| crystal | space group | case | functional | result | experimental value |
|---|---|---|---|---|---|
| α-lead fluoride | Pnma | - | RPBE | computed E_g^dir 4.678 eV | PbF2 (CaF2 type, Fm-3m): band gap 5.0 eV (approximate) |
| W₂MoGe₃Si₃ | Cm | (010)-oriented surface, 9.3 Å slab | PBEsol | vacuum work function 4.4 eV | - |